Computed values

[ωB97X-D3(BJ)] the gas-phase silylation CoCl2 + SiHCl3 → Co(SiCl3)Cl + HCl: Co-Cl distance (reacting bond in the first reactant) = 2.09 Å, Co-Cl Mayer bond order (reacting bond in the first reactant) = 1.13, Hirshfeld charge on the Co in the first reactant = 0.44 e, H-Si distance (reacting bond in the second reactant) = 1.47 Å, H-Si Mayer bond order (reacting bond in the second reactant) = 0.94
[ωB97X-D3(BJ)] product complex of the gas-phase ligand exchange Co(tmeda)Cl2 + SiH2I2 → Co(tmeda)ClI + SiH2ClI, quartet; tmeda: tetramethylethylenediamine: Co-Cl distance (bond that the reaction breaks) = 3.61 Å, Co-Cl Mayer bond order (bond that the reaction breaks) = 0.03, Si-I distance (bond that the reaction breaks) = 4.27 Å, Si-I Mayer bond order (bond that the reaction breaks) = 0.00, Co-I distance (bond that the reaction forms) = 2.54 Å, Co-I Mayer bond order (bond that the reaction forms) = 0.91